Calculated properties

gas-phase dissociative ionization e⁻ + AlMe2(NH3) → AlMe2⁺ + NH3 + 2 e⁻; ωB97M-V//ωB97X-D3(BJ) (remark: not checked against measurements); thermochemical threshold energy at 0 K 6.79 eV
Ir(111): AlH2(N(CH3)3)* -> AlH(N(CH3)3)* + H*; RPBE//rev-vdW-DF2 (remark: this method puts whole depositions too far uphill; a bond is so stretched that an adsorbate may be little more than its pieces); reaction energy (each species adsorbed separately) -0.04 eV
a-Si3N4 slab terminated by NH2 (4.3 nm⁻²) and NH (4.3 nm⁻²), TiCl4 adsorbed on a full inhibitor layer of acetylacetone (enol) (bound by Hacac + NH2* → C5H7O2* + NH3; 3.4 per nm²), less one molecule per cell,, supercell area of 1.16 nm²; transition-state theory on r2SCAN+rVV10 (remark: not checked against measurements; one patch of a glass that a learned potential made; the slab has a lower form; with estimated vibrations); Arrhenius activation energy of molecular desorption (250 °C) 1.09 eV; log10 of the prefactor of molecular desorption in s⁻¹ (250 °C) 18.2; log10 of the rate constant of molecular desorption in s⁻¹ (150 °C) 5.2; log10 of the rate constant of molecular desorption in s⁻¹ (250 °C) 7.7; log10 of the rate constant of molecular desorption in s⁻¹ (350 °C) 9.4
amorphous Ta2O5 film surface with an areal OH density of 4.7/nm², reaction Ru(tmm)(CO)3 → Ru(tmm)(CO)2* + CO (Ru(tmm)(CO)3 = tricarbonyl(trimethylenemethane)ruthenium) at a full inhibitor layer of (dimethylamino)trimethylsilane (bound by SiMe3(NMe2) + H* → SiC3H9* + C2H7N; 3.9 per nm²), less one molecule per cell,, supercell area 1.27 nm², p_gas = 10 Pa; transition-state theory on HSE06-D3(BJ)//r2SCAN+rVV10 (remark: not checked against measurements; one patch of a glass that a learned potential made; the slab has a lower form; with estimated vibrations); log10 of the net rate per site in s⁻¹, ignoring competing reactions (150 °C) -20.9; log10 of the net rate per site in s⁻¹, ignoring competing reactions (250 °C) -17.1; log10 of the net rate per site in s⁻¹, ignoring competing reactions (350 °C) -14.5
reaction of aqueous NH3 with SiH(SiH3)2-H (a cluster model of silicon) that breaks the Si-H bond, reactants plus 3 explicit H2O, etchant conc. 1 M, direct non-adduct route; DLPNO-CCSD(T)/CBS//B3LYP-D4 plus ωB97M-V/SMD solvation (remark: this method missed its lab check; no saddle was found, so a constrained structure stands in for it); Gibbs energy of the first transition state relative to the separated reactants (Si-N forms and Si-H breaks, 25 °C) 178.3 kJ/mol
clean Co(0001), surface Co atom (bonded to 9 Co, and to Cl of the adsorbate; 0.1 Å above the adsorbate-free surface's top heavy atom; one of 5 alike) beside reacted SiCl4 (split into Cl2Si (on Co) and 2 × Cl (on Co)), adsorbate coverage of 1.19 per nm²; RPBE ΔSCF on r2SCAN+rVV10 geometries (remark: its lab check passed, but had no case like this; its calibration, in a metal, may not carry over; other products may be lower; about the mean of a spin-split line); core-level Co 2p3/2 binding energy (from the Fermi level, calibrated to one measured line) 778.09 eV
amorphous Al2O3 with 7.2 OH per nm², reaction OH* + ethanedithiol → C2H5S2* + H2O (ethanedithiol = 1,2-ethanedithiol), 1.11 nm² cell, gas at 10 Pa; transition-state theory on ωB97M-V//r2SCAN+rVV10 (remark: r2SCAN+rVV10 missed its lab check on sticking probabilities; one patch of a glass that a learned potential made; the slab has a lower form); log10 of the net rate per site in s⁻¹, ignoring competing reactions (150 °C) 1.2; log10 of the net rate per site in s⁻¹, ignoring competing reactions (250 °C) 0.5; log10 of the net rate per site in s⁻¹, ignoring competing reactions (350 °C) 0.0; log10 of the net rate per site in s⁻¹, ignoring competing reactions (450 °C) -0.3
a-ZrO2 between platinum (111) contacts, Zr atom (bonded to 6 O at 1.99 to 2.43 Å and 1 Pt at 3.26 Å; 2.9 Å into the amorphous ZrO2 from the electrode's outer plane) in a stack; LAK ΔSCF on r2SCAN geometries (remark: atoms' shifts narrowly missed their lab check; one small model of the interface; the shift's zero is unsure by a few tenths of an eV); core-level Zr 3d binding-energy shift (relative to the mean line 3 to 5.5 Å from the metal in the amorphous ZrO2) -0.40 eV
Ce-doped polar orthorhombic (Pca2_1) HfO2 with Ce on 6.25% of cation sites, the dopants filling adjacent cation planes normal to the polar phase's c axis in turn, relaxed lattice, Hf30Ce2O64 simulation cell; HSE06 (remark: not checked against measurements); theoretical band gap (counting any defect levels) 4.1 eV
Ti5Si3 (pentatitanium trisilicide) (P63/mcm); r2SCAN; formation energy -0.8 eV per atom [measured: formation enthalpy = -580 kJ/mol, or -0.75 eV/atom (298 K)]
amorphous SiO2 film surface with an areal OH density of 4.1/nm², reaction O-H* + Mo(cht)(CO)3 → O-Mo(CO)3(cht·H)* (Mo(cht)(CO)3 = tricarbonyl(cycloheptatriene)molybdenum) at a full inhibitor layer of butylphosphonic acid (bound by BuPO3H2 + OH* → PC4H10O3* + H2O; 3.4 per nm²), supercell area 1.45 nm², p_gas = 10 Pa; transition-state theory on rev-vdW-DF2//r2SCAN+rVV10 (remark: not checked against measurements; an unconfirmed saddle; one patch of a glass that a learned potential made; the slab has a lower form; with estimated vibrations); log10 of the rate constant of the reaction from the adsorbed state in s⁻¹ (250 °C) -14.2
F loss from gas-phase (SiF3)2O⁺ to give rearranged SiF3OSiF2⁺, parent molecule: hexafluorodisiloxane; ωB97M-V//ωB97X-D3(BJ) (remark: not checked against measurements); dissociation energy at 0 K 2.09 eV
antiparallel bilayer of MoSe2 on WSe2 sliding from AbA BaB to AbA CbC stacking, site order bottom to top, uppercase = anion, coherently strained layers; optB86b-vdW (remark: not checked against measurements); lattice constant 3.294 Å; change in the electrostatic potential step (vacuum above minus below) 1.1 mV; switchable 2D polarization (half the magnitude of the change in the vertical dipole per area) 0.005 pC/m
gaseous InMe(dmae), name: (2-dimethylaminoethoxo)(methyl)indium; ωB97X-D3(BJ); Hirshfeld charge on the In atom 0.34 e; Hirshfeld charge on the methyl ligand -0.18 e; Hirshfeld charge on the 2-dimethylaminoethoxo ligand -0.16 e; Hirshfeld spin population on the In atom 0.68; Hirshfeld spin population on the methyl ligand 0.19; Hirshfeld spin population on the 2-dimethylaminoethoxo ligand 0.13
the reaction Al(CH3)3* → Al(CH3)2* + CH3* on Al-terminated θ-CuAl2(001) precovered with 21.9 Cu per nm², 1.46 nm² cell; rev-vdW-DF2 (remark: this method missed its lab check on clean surfaces' barriers; the surface itself rearranges; the layer rearranges into a lower form than its reference; an adsorbed state may be short-lived; the layer has a lower arrangement that the search missed; the barrier may be too high, as the path starts above the reactants' lowest state; counts from the reactant's rearranged layer; the top may be too high, as its layer is in a higher form than the reactant's; the layer is metastable); activation barrier from the adsorbed reactant 0.53 eV
tetragonal (P42/nmc) HfO2 with Nb on 6.25% of the cation sites and N on 3.12% of the anion sites, stress-free, one quasi-random Hf30Nb2O62N2 cell; r2SCAN+rVV10 (remark: not checked against measurements; the cell is held, and may deform if free); mean optical permittivity 4.93
freestanding (100)-oriented HfO2 thin film 6 cation layers thick, cut from the ferroelectric orthorhombic Pca2_1 phase, polar axis c, 1×2 cell, bare, doped with 2 Al for Hf and 1 O vacancy per 51 Å² cell, dopants in the middle layers; r2SCAN+rVV10 (remark: not checked against measurements; the doped film is only metastable); solution energy (taking up corundum and giving off monoclinic HfO2) 1.290 eV per Al; magnitude of the change on doping in the vacuum-level step 0.34 eV
V_O defect in amorphous In-Ga oxide, In/Ga = 1/5, 180-atom model no. 2; r2SCAN + transition-state theory (remark: a learned potential made the glass; not checked against measurements); log10 of the defect's diffusivity in cm²/s (charge +2, at 100 °C) -24.5; log10 of the defect's diffusivity in cm²/s (charge +2, at 200 °C) -19.7; log10 of the defect's diffusivity in cm²/s (charge +2, at 300 °C) -16.6; log10 of the defect's diffusivity in cm²/s (charge +2, at 400 °C) -14.4
substitutional O at the Zr site 4.3 Å below the Si-terminated ZrSi2(021) surface, axes c < a < b, O relaxes off the site; rev-vdW-DF2 (remark: this method missed its lab check on pure metals); substitution energy (O taken from gaseous H2O minus H2, Zr returned to solid Zr) 3.97 eV; segregation energy (from the like site 4.6 Å deep, negative if this site is favored) -0.15 eV
4H-silicon carbide, Co atom occupying a Si lattice site (Co(Si)), at a hexagonal (h) Si lattice site, total spin moment 0 μB in the +1 charge state and 1 μB in the 0 charge state; HISS (remark: such barriers missed their lab check, and real ones can be far lower); classical capture barrier from the configuration-coordinate curves (hole capture at charge 0) 0.25 eV; Marcus capture barrier (hole capture at charge 0) 0.21 eV
an adatom of H on free-standing monolayer 2H-WS2; HSE06 (remark: such values missed their lab check); transition level above valence band (0/-1) 2.10 eV; transition level below conduction band (0/-1) 0.26 eV; transition level relative to the vacuum level (0/-1) -4.01 eV
Σ29 (730)[001] symmetric tilt grain boundary in fcc Al; r2SCAN (remark: this method missed its lab check); grain boundary energy 0.713 J/m²; excess volume per area 0.48 Å
Co(tmeda)Cl adsorbed on Si-terminated CoSi2(111), tmeda: tetramethylethylenediamine; rev-vdW-DF2 (remark: some starts fell apart, so it may be short-lived); net Bader charge on the adsorbate -0.36 e; work function change on adsorption (one adsorbate per 1.49 nm²) -1.45 eV; highest harmonic wavenumber of the adsorbate 3077 cm-1
amorphous Al2O3 layer between (001)-oriented TaN electrodes, N atom (bonded to 5 Ta at 2.07 to 2.26 Å; in the electrode's outer plane) in a stack; r2SCAN (remark: one small model of the interface; the stack has a lower, rebuilt form); Bader charge of N (ground state) -1.72 e